DFT results

According to r2SCAN+D4, ZnTe [F-43m] has an E_form of -0.55 eV/atom. As measured, it has a formation enthalpy of -117.6 kJ/mol, or -0.6094 eV/atom.

At the r2SCAN meta-GGA level, a (0 0 1)-oriented surface of CoLa2 [I4/mcm] shows a surface energy of 0.89 J/m^2.

According to r2SCAN+rVV10, AuCaAs [P63/mmc] has an E_form of -0.98 eV/atom.

At the r2SCAN meta-GGA level, Bi2SrKO6 [Pmc21] shows an atomic volume of 15.1 Å3/atom.